DFT results

Compound & Symmetry & Case & Theory & Remark & Result \\
\hline
Y2IrAl8 & P4/mmm & 193Ir Mössbauer spectrum & r2SCAN & - & quadrupole splitting (Ir) 0.55 mm/s; field gradient Vzz (Ir) 3.54 ×10²¹ V/m²; field gradient's asymmetry (Ir) 0.00 \\
Sc₂ZrCo₂ & P4/mbm & - & r2SCAN & - & mean spins by Hirshfeld partitioning (Co) 0.89 μB \\
β-ZrI₂ & - & - & HSE06 + spin-orbit coupling & - & undoped Seebeck coefficient (c, 300 K) 1216 μV/K \\
ordered Ga₀.₂Al₀.₈P & Imm2 & - & r2SCAN & - & hole polaron mass 0.59 m_e \\
SrIrZn2Ga & P4/mmm & 193Ir Mössbauer spectrum & r2SCAN & - & quadrupole splitting (Ir) -0.15 mm/s \\
Sc₂CrRu₃ & P6₃/mmc & - & r2SCAN + spin-orbit coupling & - & magnetic anisotropy constant 0.67 MJ/m³; magnetic anisotropy energy 0.40 meV per magnetic atom \\
Pt₂Cu₂Au & Cmmm & Mössbauer hyperfine parameters of 197Au & r2SCAN & - & quadrupole splitting (Au) 0.92 mm/s; field gradient Vzz (Au) 8.48 ×10²¹ V/m²; field gradient's asymmetry (Au) 0.34 \\
Sb₂₀Se₈₀ glass & - & - & r2SCAN+rVV10 & - & electronic dielectric constant 8.74; static dielectric constant 15.1 \\
Fm3̄m PbS(100)/F4̄3m AlAs(110) heterostructure & - & - & r2SCAN+rVV10 with HSE06 band edges & this method missed its lab check & valence offset (film less substrate) -0.06 eV; conduction offset (film less substrate) -1.74 eV \\
C14 HfAl₂ & - & holes in the valence band & HSE06 + spin-orbit coupling & - & Seebeck coefficient at 900 K (doping 1e+18 per cm³) -2 μV/K; Seebeck coefficient at 900 K (doping 1e+19 per cm³) -2 μV/K; Seebeck coefficient at 900 K (doping 1e+20 per cm³) 1 μV/K \\
Im-3 IrSb3(110) on P-3m1 CaZn2P2(10-11) & - & - & r2SCAN+rVV10 with HSE06 band edges & - & valence offset (film less substrate) 0.26 eV; conduction offset (film less substrate) -0.54 eV \\
La₂MnPt₆B & R3̄m & - & r2SCAN + spin-orbit coupling & - & orbital moments (spins along a, La) -0.004 μB; orbital moments (spins along a, Mn) 0.037 μB \\
CuAuAl & C2/m & Mössbauer hyperfine parameters of 197Au & r2SCAN & - & quadrupole splitting (Au) 1.53 mm/s; field gradient Vzz (Au) 13.6 ×10²¹ V/m²; field gradient's asymmetry (Au) 0.62 \\
Mn₃Fe₃Te₂O₁₆ & P1 & - & r2SCAN & - & Curie Weiss temperature -258 K \\
KBrF & I4/mmm & - & r2SCAN+rVV10 shifted to the HSE06 gap & - & efficiency of an ideal solar cell 0.5 μm thick by direct absorption 0.5 % \\
I4/mmm Bi₂O₂Se(103)/P31c Ge₃N₄(101̄0) heterostructure & - & - & r2SCAN+rVV10 with HSE06 band edges & - & conduction offset (film less substrate) -2.56 eV \\
In₂AsP(001)–TaRh₃ interface & - & - & r2SCAN with HSE06 band edges & this method failed its lab check & electron barrier 0.17 eV; hole barrier 0.58 eV \\
MgHgS2 & Pmc21 & - & r2SCAN & - & rms displacement along one axis at 298 K (Mg) 0.123 Å; rms displacement along one axis at 298 K (Hg) 0.163 Å; rms displacement along one axis at 298 K (S) 0.120 Å \\
BaGaAlTe4 & P4/nbm & N on Te's site & HSE06 & further charges may be stable & transition level above valence band (0/-1) 0.30 eV; transition level below conduction band (0/-1) 1.36 eV \\
K₂Cu₂GeS₄ & P2/c & holes in the valence band & r2SCAN + spin-orbit coupling & - & highest power factor over relaxation time (300 K) 18 ×10¹⁰ W/(m K² s); highest power factor over relaxation time (600 K) 20 ×10¹⁰ W/(m K² s); highest power factor over relaxation time (900 K) 19 ×10¹⁰ W/(m K² s) \\
KSmTe₂ & R3̄m & - & HSE06 & - & undoped Seebeck coefficient with scattering by density of states (900 K) 6 μV/K \\
LaAuN & P4/nmm & Mössbauer hyperfine parameters of 197Au & r2SCAN & - & quadrupole splitting (Au) -2.79 mm/s; field gradient Vzz (Au) -26.3 ×10²¹ V/m²; field gradient's asymmetry (Au) 0.00 \\
Fm3̄m TaN(100) on top of F4̄3m BAs(100) & - & - & r2SCAN+rVV10 with HSE06 band edges & this method failed a lab check: a barrier's change between two metals on one substrate & electron barrier 1.45 eV; hole barrier 0.30 eV \\
BaTi₅O₁₁ & P2₁/c & native O interstitial & r2SCAN with HSE06 band edges & further charges may be stable & transition level above valence band (+3/+2) 1.37 eV; transition level below conduction band (+3/+2) 2.92 eV; transition level above valence band (+2/0) 1.38 eV; transition level below conduction band (+2/0) 2.91 eV \\
Y₃Au₄Sn₂Si₂ & Immm & - & r2SCAN & - & field gradient's asymmetry (Si) 0.81 \\
TiNi₄As₂ & P4₂/mnm & - & r2SCAN + spin-orbit coupling & - & magnetic anisotropy constant 0.096 MJ/m³; magnetic anisotropy energy 0.053 meV per magnetic atom \\
La₄IrAg₂ & C2/m & - & r2SCAN & - & plasma frequency 2.21 eV; rms Fermi velocity 2.62 ×10⁵ m/s; resistivity times mean free path 28.6 ×10⁻¹⁶ Ω m²; lowest plasma frequency 1.96 eV; highest plasma frequency 2.34 eV; resistivity times mean free path along best axis 25.7 ×10⁻¹⁶ Ω m² \\
NaBe4SbO7 & P63mc & at 600 K & r2SCAN & - & four phonon percent of heat carrying phonons scattering 32 \\
Ba3InRh2O9 & P63/mmc & - & HSE06 & - & computed band gap 0.80 eV \\
Ti₂Ni₂Pt & P4/mbm & - & r2SCAN & - & field gradient Vzz (Pt) 17.3 ×10²¹ V/m²; field gradient's asymmetry (Pt) 0.00 \\
TaNb₂Au & Cmmm & Mössbauer hyperfine parameters of 197Au & r2SCAN & - & quadrupole splitting (Au) -1.99 mm/s; field gradient Vzz (Au) -17.4 ×10²¹ V/m²; field gradient's asymmetry (Au) 0.69 \\
Y2CoRu & Fm-3m & - & r2SCAN + spin-orbit coupling & - & orbital moments (spins along [1 1 −1], Y) -0.002 μB; orbital moments (spins along [1 −1 0], Y) -0.004 μB \\